Q: What does PBE+D3(BJ) give for Bi4O3S3 (space group C2)?
A: The average Bi-site bond length (first coordination sphere) is 2.277 Å.

Task: estimate the r²SCAN+rVV10 result for Bi4S3Te3 (space group C2/m).
Answer: average Bi-site bond length (first coordination sphere) 2.931 Å